Computed values

[PET-OMat-S (machine-learned potential)] CuInAsCl (I212121, #24): min. optical phonon freq. at Γ (imag. as negative) = 27.32 cm-1
[r2SCAN+rVV10] InAlO3 (R3m), -1% biaxial strain in the (11-20) plane: calculated bandgap = 2.9 eV
[GGA-PBE] Ru2Cu (P4/mmm, #123), keeping the Al2Cu lattice: mean distance to the closest neighbouring atom = 2.516 Å, average Ru-site bond length (4 nearest neighbors) = 2.516 Å
[PBE+D3(BJ)] AuHg3 (Pm-3m): ΔHf = 0.1 eV/atom
[GGA-PBEsol] tungsten monophosphide (P-6m2, #187), at 2.5 GPa: a-axis length = 3.201 Å, cell length c = 3.190 Å, density = 12.60 g/cc, mean distance to the closest neighbouring atom = 2.441 Å, d_min(W–any atom) = 2.441 Å [expt.: WP (MnP-type, Pnma) at ambient pressure: density 12.3 g/cm³]
[GFN1-xTB (tight binding)] Si5Ge7 (C2): mean atomic volume = 21 Å³/atom
[r2SCAN meta-GGA] ScAlN2 (P3m1), on the lattice of AlGaN2: min. optical phonon freq. at Γ (imag. as negative) = 186.0 cm-1, direction-averaged optical dielectric constant = 5.387, zero-frequency electronic refractive index (directional average) = 2.321, ne − no = -0.039
[GGA-PBE] TaSi (P63/mmc, #194), at 4.5 GPa (remark: doubtful): average Fermi velocity = 3.885 10⁵ m/s